* the reaction MoCl4* → MoCl3* + Cl* on Mo(321) precovered with 5.4 Al per nm², 1.11 nm² cell: harmonic transition-state theory on r²SCAN+rVV10//rev-vdW-DF2 (remark: the same calculation in rev-vdW-DF2 missed its lab check on clean surfaces' barriers; may be too fast, as any rise to the separated fragments isn't counted) log10 γ at 300 °C, γ = reaction probability per gas-surface collision 0.0
* the reaction Rh(acac)(cod)* → Rh(cyclo[CH2CH2CHCHCH2CHCHCH])(acac)* + H* on Rh(211) precovered with 11.2 H per nm², 1.78 nm² cell, acac: acetylacetonate, cod: 1,5-cyclooctadiene: harmonic transition-state theory on RPBE//rev-vdW-DF2 (remark: any barrier to entering the layer is left out; may be too fast, as any rise to the separated fragments isn't counted) log10(reaction probability per collision from the gas) at 300 °C, site blocking by the layer ignored -23.5
* the reaction Ru(CH2CHCHCH2)(PhEt)* → Ru(CH2CHCHCH)(PhEt)* + H* on Ru(10-15) precovered with 11.8 H per nm², 1.69 nm² cell, PhEt: ethylbenzene: harmonic transition-state theory on rev-vdW-DF2 (remark: this method missed its lab check on clean surfaces' barriers; the barrier may be too low, as DFT didn't follow the whole path; may be too fast, as any rise to the separated fragments isn't counted) log10(reaction probability per collision from the gas) at 300 °C, site blocking by the layer ignored 0.0